Simulation summary

HSE06+D3 run on ZrSe2Br2 (C2/m, monoclinic), -2.4% (001) biaxial strain (remark: without LO-TO splitting) finished: highest Γ-point phonon frequency = 337 1/cm
PBEsol run on Ag2InBSe4 (I-4) (remark: without LO-TO splitting) finished: highest Γ-point phonon frequency = 537 1/cm
PBEsol run on ZrCdAg2S4 (I-42m, tetragonal) (remark: without LO-TO splitting) finished: highest Γ-point phonon frequency = 357 1/cm
PET-OMat-S (machine-learned potential) run on MoSi2-type AlAu2, uniaxial strain ∥ [110]: +0.8% (remark: without LO-TO splitting) finished: highest Γ-point phonon frequency = 191 1/cm
HSE06 run on AgPtCaGe2 (F222, orthorhombic), same cell size and shape as SrPtAgGe2 (remark: without LO-TO splitting) finished: highest Γ-point phonon frequency = 217 1/cm
EAM (force field) run on TaTiMo10 (P-1) (remark: without LO-TO splitting) finished: highest Γ-point phonon frequency = 296 1/cm
r2SCAN run on Ga4Cu2Fe (I4/mmm, tetragonal), same cell size and shape as FeCu2Al4 (remark: without LO-TO splitting) finished: highest Γ-point phonon frequency = 294 1/cm
MACE-MPA-0 (machine-learned potential) run on AlIn2Sc2N5 (R3m, rhombohedral) (remark: without LO-TO splitting) finished: highest Γ-point phonon frequency = 599 1/cm